Calculations on gaseous Hf(NMe2)3 (name: tris(dimethylamido)hafnium) with ωB97M-V//ωB97X-D3(BJ) yield a change in the cation's energy on relaxing from the neutral's geometry of -0.22 eV.

Calculations on gaseous RhS2 (name: rhodium disulfide) with ωB97M-V//ωB97X-D3(BJ) (remark: a ground state's spin is unsure; a species has a lower, rearranged form; spin-contaminated; lacks the spin-orbit correction) yield a change in the cation's energy on relaxing from the neutral's geometry (the cation is rearranged) of -2.22 eV and a change in the anion's energy on relaxing from the neutral's geometry of -0.26 eV.

Calculations on gaseous RuHF2 (name: difluorohydridoruthenium) with ωB97M-V//ωB97X-D3(BJ) yield a change in the cation's energy on relaxing from the neutral's geometry of -0.31 eV and a change in the anion's energy on relaxing from the neutral's geometry of -0.12 eV.

With ωB97M-V//ωB97X-D3(BJ), we obtain for gaseous BCl2(dmae) (name: dichloro(2-dimethylaminoethoxy)borane) a change in the cation's energy on relaxing from the neutral's geometry of -0.57 eV.

With ωB97M-V//ωB97X-D3(BJ), we obtain for gaseous La(iPrCp)2 (name: bis(isopropylcyclopentadienyl)lanthanum) a change in the cation's energy on relaxing from the neutral's geometry (the cation is rearranged) of -0.34 eV.

Calculations on gaseous CoOF (name: fluorooxocobalt) with ωB97M-V//ωB97X-D3(BJ) (remark: a ground state's spin is unsure; spin-contaminated) yield a change in the cation's energy on relaxing from the neutral's geometry of -0.22 eV.

Calculations on gaseous B(NH2) (name: amidoboron) with ωB97M-V//ωB97X-D3(BJ) yield a change in the cation's energy on relaxing from the neutral's geometry of -0.11 eV.

Calculations on gaseous MeOH (name: methanol) with ωB97M-V//ωB97X-D3(BJ) yield a change in the cation's energy on relaxing from the neutral's geometry of -0.22 eV.

With ωB97M-V//ωB97X-D3(BJ), we obtain for gaseous Si(OMe) (name: methoxosilicon) a change in the cation's energy on relaxing from the neutral's geometry of -0.52 eV and a change in the anion's energy on relaxing from the neutral's geometry of -0.12 eV.

Calculations on gaseous AlHI2 (name: hydridodiiodoaluminium) with ωB97M-V//ωB97X-D3(BJ) yield a change in the cation's energy on relaxing from the neutral's geometry of -0.54 eV and a change in the anion's energy on relaxing from the neutral's geometry of -0.95 eV.

With ωB97M-V//ωB97X-D3(BJ), we obtain for gaseous NbCl5(OH2) (name: aquapentachloroniobium) a change in the cation's energy on relaxing from the neutral's geometry of -1.00 eV and a change in the anion's energy on relaxing from the neutral's geometry of -0.43 eV.

With ωB97M-V//ωB97X-D3(BJ), we obtain for gaseous SnCl3(OMe) (name: trichloro(methoxo)tin) a change in the cation's energy on relaxing from the neutral's geometry of -0.83 eV and a change in the anion's energy on relaxing from the neutral's geometry of -1.32 eV.

With ωB97M-V//ωB97X-D3(BJ), we obtain for gaseous ZnPh2 (name: diphenylzinc) a change in the cation's energy on relaxing from the neutral's geometry of -0.26 eV.

With ωB97M-V//ωB97X-D3(BJ), we obtain for gaseous Sn(SH)3 (name: tris(sulfanyl)tin) a change in the cation's energy on relaxing from the neutral's geometry of -0.94 eV and a change in the anion's energy on relaxing from the neutral's geometry of -0.74 eV.

With ωB97M-V//ωB97X-D3(BJ), we obtain for gaseous HfF(OH)2 (name: fluorodihydroxohafnium) a change in the cation's energy on relaxing from the neutral's geometry of -0.28 eV and a change in the anion's energy on relaxing from the neutral's geometry of -0.11 eV.

Calculations on gaseous SnMe3Ph (name: trimethyl(phenyl)tin) with ωB97M-V//ωB97X-D3(BJ) yield a change in the cation's energy on relaxing from the neutral's geometry of -0.36 eV.